First-principles data

When the point defect Ptᵢ in wurtzite beryllia is calculated with HSE (remark: a lower state may be missing; spin-orbit coupling matters here, and is left out; less sure for a partly filled d or f shell; the host's gap may be too narrow; this method missed its lab check), the trap level E_t − E_v (4+/3+) is 1.91 eV, the trap depth E_c − E_t (4+/3+) is 7.65 eV, the trap level E_t − E_v (3+/2+) is 2.22 eV, the trap depth E_c − E_t (3+/2+) is 7.34 eV, the trap level E_t − E_v (2+/1+) is 2.67 eV and the trap depth E_c − E_t (2+/1+) is 6.89 eV.

When MoO₂I₂ on Si-precovered Mo(321) (5.4 Si/nm²) (cell cross-section 1.11 nm^2) is calculated with rev-vdW-DF2 (remark: this method missed its lab check on clean surfaces; it may split as it lands; the clean surface was searched harder than the layer), the adsorption energy difference from the bare surface (positive if weaker) is 2.58 eV.